Computed values

According to r2SCAN+rVV10, a P atom (bonded to 2 Si of the surface) of reacted PCl3 (split into P (on Si) and 3 × Cl (on Si)) on clean Si(100)-p(2×2) with buckled dimers (coverage 0.85 per nm²) (remark: other products may be lower) has a min. P-Si bond length (to surface) of 2.13 Å, a max. P-Si bond length (adsorbate-substrate) of 2.21 Å and a height h above the top non-H atom of the adsorbate-free slab of 1.1 Å.